DFT results

1. monoclinic ZnNiF5 (space group C2/c): r2SCAN+U max. atomic-sphere spin moment ms 0.97 μ_B, energy by which the best altermagnetic configuration is favored over the best non-altermagnetic one -2.0 meV per magnetic atom
2. cubic Cu6MoO8 (space group Pm-3): r2SCAN+U conduction-band density-of-states effective mass 1.6 mₑ, effective density of states in the conduction band at 300 K 4.9e+19 cm⁻³, E(next same-spin CB) − E(lowest CB) 0.49 eV, effective mass of a hole (m*h) 2.5 mₑ, hole DOS effective mass 4.6 mₑ, effective density of states in the valence band at 300 K 2.5e+20 cm⁻³
3. triclinic C11H9F3N4O7S (space group P-1): r2SCAN+rVV10 average Bader charge of C 0.47 e, average Bader charge of H 0.15 e, average Bader charge of O -0.87 e, average Bader charge of N -0.48 e, average Bader charge of S 3.53 e, average Bader charge of F -0.68 e
4. monoclinic Ac2UAs2N2 (space group C2/m): r2SCAN electron effective mass at 10° from the normal to the bc plane 0.93 mₑ, electron effective mass me* along the b direction 2.2 mₑ, electron effective mass at 10° from the c axis 2.7 mₑ
5. orthorhombic ordered Hg0.5Zn0.5O (space group Pna21): r2SCAN conduction-band density-of-states effective mass 0.34 mₑ, effective density of states in the conduction band at 300 K 5e+18 cm⁻³, E_CB2 − E_CB1 2.34 eV, effective mass of a hole (m*h) 4.1 mₑ, hole DOS effective mass 12 mₑ, effective density of states in the valence band at 300 K 9.9e+20 cm⁻³
6. tetragonal Co4AgGa5 (space group P4/mmm): r2SCAN electron occupation of the 4p subshell per gallium atom 2.4, EF-referenced center of mass of the occupied Ga 4p partial DOS -4.59 eV
7. tetragonal Sc2IrGa8 (space group P4/mmm): r2SCAN average Bader charge of Sc 1.43 e, average Bader charge of Ir -1.47 e, average Bader charge of Ga -0.17 e
8. LaBi3Mn4O12 (space group Pm): r2SCAN+U conduction-band density-of-states effective mass 1.4 mₑ, effective density of states in the conduction band at 300 K 4.2e+19 cm⁻³, E(next same-spin CB) − E(lowest CB) 1.02 eV, energy separation to the opposite-spin conduction band minimum 2.07 eV, effective mass of a hole (m*h) 2.2 mₑ, hole DOS effective mass 3.2 mₑ
9. monoclinic NbBi2 (space group C2/m): r2SCAN+rVV10 density of electronic states at εF 0.18 per eV per atom
10. cubic AgRh2S4 (space group Fd-3m): r2SCAN enthalpy of formation -0.49 eV/atom
11. monoclinic La2PtAu (space group P21/m): r2SCAN reflectance at a wavelength of 450 nm 34 %, reflectance at a wavelength of 550 nm 44 %, reflectance at a wavelength of 633 nm 56 %, reflectance at a wavelength of 650 nm 57 %
12. orthorhombic Mg3Cu5 (space group Cmmm): r2SCAN average Bader charge of Mg 1.56 e, average Bader charge of Cu -0.93 e